Within LDA, ZrPtPb (F-43m) is found to have a hole mass (harmonic mean over directions) of 0.358 m_e, a shear modulus (Hill average) of 60.46 GPa, a Young's modulus (Hill average) of 159.3 GPa, an elastic constant C11 of 215.7 GPa and an elastic constant C12 of 109.9 GPa.

Within rVV10, triclinic C$_{46}$H$_{54}$Si$_2$ (P$\bar{1}$) (external pressure of 2 GPa) (remark: doubtful) is found to have a hole mass (harmonic mean over directions) of 2.070 m_e.

Within LDA, trigonal Ba$_2$O$_3$Zn (P$\bar{3}$m1) is found to have a hole mass (harmonic mean over directions) of 0.927 m_e.

Within r2SCAN, tetragonal Bi$_3$IO$_4$ (P4/mmm) is found to have a hole mass (harmonic mean over directions) of 2.209 m_e, a shear modulus (Hill average) of 35.45 GPa, a Young's modulus (Hill average) of 90.48 GPa, an elastic constant C11 of 147.2 GPa and an elastic constant C12 of 77.04 GPa.

rhombohedral BiFeO$_3$ was studied in r2SCAN+rVV10 (remark: doubtful), where its hole mass (harmonic mean over directions) equals 4.044 m_e.

Within r2SCAN+D3(BJ), tetragonal ordered LiMg$_{0.5}$Zn$_{0.5}$F$_3$ (P4/mmm) (remark: doubtful) is found to have a hole mass (harmonic mean over directions) of 1.131 m_e.

Na2GeMoN4 (I-4) was studied in LDA, where its hole mass (harmonic mean over directions) equals 1.869 m_e.

Within PBEsol, CaSeO3 (P21/c) (-0.75% biaxial strain in the (010) plane) is found to have a hole mass (harmonic mean over directions) of 3.441 m_e, an energy relative to the unstrained cell of 0.814 meV/atom and a mean in-plane stress, positive in tension of -0.939 GPa.

orthorhombic CH$_4$N$_2$Se (P2$_1$2$_1$2) (external pressure of 3 GPa) was studied in LDA, where its hole mass (harmonic mean over directions) equals 0.913 m_e.

triclinic C$_{18}$H$_4$Cl$_4$As$_4$S$_4$ (P$\bar{1}$) (under uniaxial strain of +3% in the [001] direction, other dimensions fixed) was studied in rVV10 (remark: doubtful), where its hole mass (harmonic mean over directions) equals 2.784 m_e.

Within rVV10, triclinic C$_{10}$H$_{11}$NTe (P$\bar{1}$) (external pressure of 1 GPa) is found to have a hole mass (harmonic mean over directions) of 2.215 m_e.

C2H8MgN2O4S2 (P21/c) (at 8 GPa) was studied in r2SCAN+D3(BJ) (remark: doubtful), where its hole mass (harmonic mean over directions) equals 3.213 m_e.

Within TPSS, trigonal Ba$_2$PbTe$_3$ (P$\bar{3}$m1) ((0001) plane strained biaxially by +1%) is found to have a hole mass (harmonic mean over directions) of 0.610 m_e.

Within rVV10, C6H13ClN2 (Cmc21) (at 2 GPa) (remark: doubtful: two programs disagree under rVV10) is found to have a hole mass (harmonic mean over directions) of 5.210 m_e.

1T-PtS$_2$ ((10$\bar{1}$0) plane strained biaxially by +2%) was studied in r2SCAN+D3(BJ), where its hole mass (harmonic mean over directions) equals 0.506 m_e, its energy relative to the unstrained cell equals 5.271 meV/atom and its mean in-plane stress, positive in tension equals 2.237 GPa.

Within PBEsol+D3(BJ), orthorhombic As$_2$BiLi$_{12}$P (Imm2) (under uniaxial strain of -3.6% in the [010] direction, other dimensions fixed) (remark: doubtful) is found to have a hole mass (harmonic mean over directions) of 0.415 m_e.

Within PBEsol, 2H-CuO$_2$Y (P6$_3$/mmc) ((10$\bar{1}$0) plane strained biaxially by -1.2%) (remark: doubtful) is found to have a hole mass (harmonic mean over directions) of 1.562 m_e.

Within PBEsol, orthorhombic ordered Ga$_{0.4}$Al$_{0.6}$P$_{0.2}$As$_{0.8}$ (Imm2) (keeping the In$_2$Al$_3$PAs$_4$ lattice) is found to have a hole mass (harmonic mean over directions) of 0.144 m_e.

Within PBEsol, Ba3Ti2O7 (Imm2) (-1% biaxial strain in the (010) plane) (remark: doubtful) is found to have a hole mass (harmonic mean over directions) of 1.182 m_e.

Within r2SCAN, MoMnCl5 (C2/c) (remark: doubtful) is found to have a hole mass (harmonic mean over directions) of 1.930 m_e.

Within vdW-DF2, orthorhombic ordered Mg$_{0.5}$Hg$_{0.5}$Te (Pmn2$_1$) (+1.5% strain applied along the [010] axis) is found to have a hole mass (harmonic mean over directions) of 0.143 m_e.

rhombohedral BiKSeTe (R3m) was studied in LDA (remark: doubtful), where its hole mass (harmonic mean over directions) equals 1.327 m_e.

Within PBEsol, tetragonal Na$_4$O$_5$U (I4/m) is found to have a hole mass (harmonic mean over directions) of 3.047 m_e.

Within PBEsol, rhombohedral Ba$_2$LaO$_6$Ta (R$\bar{3}$) (+0.75% strain applied along the [1$\bar{1}$00] axis) (remark: doubtful) is found to have a hole mass (harmonic mean over directions) of 1.439 m_e.

Within TASK, BeZn3Te3S (R3m) is found to have a hole mass (harmonic mean over directions) of 0.385 m_e.

triclinic C$_{17}$H$_{22}$O$_5$S (P1) (external pressure of 1.5 GPa) was studied in MGGAC (remark: doubtful), where its hole mass (harmonic mean over directions) equals 5.500 m_e.

Within rSCAN, tetragonal O$_3$SnZr (P4mm) is found to have a hole mass (harmonic mean over directions) of 0.541 m_e.

triclinic MnNaO$_5$P (P$\bar{1}$) (+1.5% [001]/[010] shear strain) was studied in r2SCAN (remark: doubtful), where its hole mass (harmonic mean over directions) equals 1.949 m_e.

Within HSE06+D3(BJ), monoclinic C$_3$H$_3$IN$_2$O$_3$ (P2$_1$/m) (remark: doubtful) is found to have a hole mass (harmonic mean over directions) of 2.005 m_e.

trippkeite As$_2$CuO$_4$ ((110) plane strained biaxially by -1.5%) was studied in rev-vdW-DF2 (remark: doubtful), where its hole mass (harmonic mean over directions) equals 3.074 m_e.

cubic Xe (Im$\bar{3}$m) was studied in WC (remark: doubtful), where its hole mass (harmonic mean over directions) equals 2.127 m_e.

PNO2F6 (C2/m) (-2% biaxial strain in the (001) plane) was studied in r2SCAN+D3(BJ) (remark: doubtful), where its hole mass (harmonic mean over directions) equals 8.700 m_e.